Computed values

compound, system, method, remark, result
ZrCl4 adsorbed on bare Ti(0001), "coverage 0.84 per nm², intact", vdW-DF2, "partly dissociated, with a bond stretched by over 18%; may include a change of the slab's magnetic state; at best metastable, as a reacted form is lower in r2SCAN+rVV10", shortest Zr(adsorbate)-Ti(surface) bond length 2.64 angstrom
"ZrCl4 on the unpassivated, Ti-terminated (111) surface of TiN", "undissociated, 1.08 molecules/nm²", r2SCAN+rVV10, "partly dissociated, with a bond stretched by over 18%; may include a change of the slab's magnetic state; the slab's magnetism is unchecked; the slab's magnetism is probably much exaggerated; at best metastable, as a reacted form is lower in r2SCAN+rVV10", shortest Zr(adsorbate)-Ti(surface) bond length 2.55 angstrom; shortest Cl(adsorbate)-Ti(surface) bond length 2.46 angstrom; maximum change in Zr–Cl bond length upon adsorption 0.497 angstrom